Simulation summary

As3 Mn4 Rh2 in Amm2, no. 38
functional: r2SCAN meta-GGA
N_3d(EF) of Mn in states/(eV·Mn atom): 0.36
N_4d(EF) of Rh in states/(eV·Rh atom): 0.48
N_4s(EF) of As in states/(eV·As atom): 0.021
N_4p(EF) of As in states/(eV·As atom): 0.22

C3H5N5O6 in P-1, no. 2
functional: r2SCAN+rVV10
average net Bader charge per C atom: 1.11 e
average net Bader charge per H atom: 0.48 e
average net Bader charge per O atom: -0.62 e
average net Bader charge per N atom: -0.40 e

C10H20Cl2N4Pd in P21/c
functional: r2SCAN+rVV10
first-neighbor distance r(H–C): 1.08 angstrom
first-neighbor distance r(N–C): 1.30 angstrom
first-neighbor distance r(N–Pd): 2.03 angstrom
first-neighbor distance r(Pd–Cl): 2.32 angstrom

Ba2 Ca6 Rh1 in Fm-3m, no. 225
functional: r2SCAN meta-GGA
C11: 20.4 GPa
C12: 11.9 GPa
C44: 11.3 GPa

Mg4PdZn2 in R-3m
functional: r2SCAN meta-GGA
small-sphere absorption in water over the 400–700 nm range: 16 μm²/μm³
small-sphere absorption in water over the 700–1350 nm range: 4.1 μm²/μm³

Pd5 Sc4 Y1 in P4/mmm, no. 123
functional: r2SCAN meta-GGA
first-neighbor distance r(Sc–Pd): 2.80 angstrom
first-neighbor distance r(Y–Pd): 3.07 angstrom

Bi2 Cs2 S6 U1 in C2/m, no. 12
functional: r2SCAN+rVV10
first-neighbor distance r(U–S): 2.72 angstrom
first-neighbor distance r(Bi–S): 2.83 angstrom
first-neighbor distance r(Cs–S): 3.49 angstrom

K3 La1 S6 U2 in C2/m, no. 12
functional: HSE06 hybrid DFT
calculated electronic band gap: 0.83 eV

Ba3 Ce1 P6 Th2 in C2/m, no. 12
functional: r2SCAN+rVV10
first-neighbor distance r(Ce–P): 2.90 angstrom
first-neighbor distance r(Th–P): 2.93 angstrom
first-neighbor distance r(Ba–P): 3.27 angstrom

3R-WSe2 in R3m
functional: r2SCAN+rVV10
average net Bader charge per W atom: 1.17 e
average net Bader charge per Se atom: -0.59 e

Ga1 Pt2 in Pmma, no. 51
functional: r2SCAN meta-GGA
formation energy from the elements: -0.57 eV atom⁻¹

Ag3 Ba2 S2 Se2 in I4/mmm, no. 139
functional: r2SCAN+rVV10
formation energy from the elements: -1.13 eV atom⁻¹

Mg1 Sc1 Se4 Y1 in Imma, no. 74
functional: r2SCAN + spin-orbit coupling
r2SCAN band gap with spin-orbit coupling: 1.49 eV

Ba1 F8 Mo2 in Immm, no. 71
functional: r2SCAN+U
C11: 255 GPa
C12: 5.7 GPa
C13: 42.0 GPa
C22: 67.8 GPa
C23: 23.5 GPa
C33: 145 GPa

C22H26CdN4O6 in C2, no. 5
functional: r2SCAN+rVV10
conduction-band effective mass along b: 0.98 mₑ
me*[001]: 5.9 mₑ

Sr3Ag3Al in C2/m
functional: r2SCAN meta-GGA
average net Bader charge per Sr atom: 1.29 e
average net Bader charge per Ag atom: -1.41 e
average net Bader charge per Al atom: 0.35 e